DFT results

At the HISS level, Va_Al in alpha-Al2O3 (space group No. 167) (total magnetic moment 1 μB for q = -2 and 0 μB for q = -3) (remark: such values missed their lab check) shows an energy released on relaxing charge state -2 from the equilibrium geometry of charge state -3 to its own of 1.56 eV, a Huang–Rhys factor in charge state -2, starting from the geometry of charge state -3 of 22, an effective phonon frequency ħΩ for charge state -2 in the -2/-3 configuration coordinate diagram of 62 meV, an energy released on relaxing charge state -3 from the equilibrium geometry of charge state -2 to its own of 1.71 eV, a Huang–Rhys factor in charge state -3, starting from the geometry of charge state -2 of 23 and an effective phonon frequency ħΩ for charge state -3 in the -2/-3 configuration coordinate diagram of 68 meV.
At the DD-r2SCAN level, the H_i-Sb_Si complex in diamond cubic Si (space group No. 227) (total magnetic moment 0 μB for q = +2 and 1 μB for q = +1) (remark: one charge is never the lowest (negative U); the pair isn't bound at some charges; such values missed their lab check) shows an energy released on relaxing charge state +2 from the equilibrium geometry of charge state +1 to its own of 0.06 eV, a Huang–Rhys factor in charge state +2, starting from the geometry of charge state +1 of 2.3, an effective phonon frequency ħΩ for charge state +2 in the +2/+1 configuration coordinate diagram of 27 meV, an energy released on relaxing charge state +1 from the equilibrium geometry of charge state +2 to its own of 0.06 eV, a Huang–Rhys factor in charge state +1, starting from the geometry of charge state +2 of 2.2 and an effective phonon frequency ħΩ for charge state +1 in the +2/+1 configuration coordinate diagram of 29 meV.
According to HISS, Rh_i in 4H-SiC (total magnetic moment 1 μB for q = 0 and 0 μB for q = -1) (remark: such values missed their lab check) has an energy released on relaxing charge state 0 from the equilibrium geometry of charge state -1 to its own of 0.83 eV, a Huang–Rhys factor in charge state 0, starting from the geometry of charge state -1 of 29, an effective phonon frequency ħΩ for charge state 0 in the 0/-1 configuration coordinate diagram of 26 meV, an energy released on relaxing charge state -1 from the equilibrium geometry of charge state 0 to its own of 0.68 eV, a Huang–Rhys factor in charge state -1, starting from the geometry of charge state 0 of 19 and an effective phonon frequency ħΩ for charge state -1 in the 0/-1 configuration coordinate diagram of 32 meV.
According to DD-r2SCAN, Al_Hf in m-HfO2 (total magnetic moment 2 μB for q = +1 and 1 μB for q = 0) (remark: the same atoms are lower as another defect; from an extrapolated curve; such values missed their lab check) has an energy released on relaxing charge state +1 from the equilibrium geometry of charge state 0 to its own of 1.16 eV and a Huang–Rhys factor in charge state +1, starting from the geometry of charge state 0 of 34.
According to HSE06, Ge_N in β-Si3N4 (space group No. 176) (N site surrounded by 3 Si atoms averaging 1.74 Å away, m_tot(q = +3) = 0 μB, m_tot(q = +2) = 1 μB, q = +2 not in its ground-state configuration) (remark: it has rearranged away from the named sites; one charge is never the lowest (negative U); such values missed their lab check) has an energy released on relaxing charge state +3 from the equilibrium geometry of charge state +2 to its own of 1.08 eV, a Huang–Rhys factor in charge state +3, starting from the geometry of charge state +2 of 48, an effective phonon frequency ħΩ for charge state +3 in the +3/+2 configuration coordinate diagram of 19 meV, an energy released on relaxing charge state +2 from the equilibrium geometry of charge state +3 to its own of 1.26 eV, a Huang–Rhys factor in charge state +2, starting from the geometry of charge state +3 of 44 and an effective phonon frequency ħΩ for charge state +2 in the +3/+2 configuration coordinate diagram of 25 meV.
According to HISS, C_Si in α-quartz SiO2 (space group No. 154) (total magnetic moment 1 μB for q = +1 and 0 μB for q = 0) (remark: from an extrapolated curve; such values missed their lab check) has an energy released on relaxing charge state +1 from the equilibrium geometry of charge state 0 to its own of 2.75 eV.
According to r2SCAN, F_i in InGaZnO4 (space group No. 10) (cation-ordered structure, total magnetic moment 2 μB for q = +1 and 1 μB for q = 0, metastable configuration at q = 0) (remark: the same atoms are lower as another defect; one charge would lose its carrier to a band; such values missed their lab check) has an energy released on relaxing charge state 0 from the equilibrium geometry of charge state +1 to its own of 0.41 eV.
According to r2SCAN, the Va_N-Va_Ga complex in wurtzite GaN (total magnetic moment 1 μB for q = -1 and 0 μB for q = -2) (remark: such values missed their lab check) has an energy released on relaxing charge state -1 from the equilibrium geometry of charge state -2 to its own of 0.34 eV, a Huang–Rhys factor in charge state -1, starting from the geometry of charge state -2 of 7.8, an effective phonon frequency ħΩ for charge state -1 in the -1/-2 configuration coordinate diagram of 32 meV, an energy released on relaxing charge state -2 from the equilibrium geometry of charge state -1 to its own of 0.50 eV, a Huang–Rhys factor in charge state -2, starting from the geometry of charge state -1 of 11 and an effective phonon frequency ħΩ for charge state -2 in the -1/-2 configuration coordinate diagram of 38 meV.